a bilayer of α-In2Se3-type In2S3 (fourfold side up) on α-In2Se3-type In2S3 (fourfold side down) in AbBcA AcBbA stacking (compressed along the stacking direction at 4 GPa, stacking written bottom first, anions in caps) was studied in rev-vdW-DF2 (remark: not checked against measurements; a layer's own planes slip at some shifts, so it may keep its form only by symmetry), where its energy (enthalpy) relative to AbBcA BaCcB stacking equals 351.27 meV per unit cell and its interlayer spacing between the facing atomic planes equals 3.232 Å.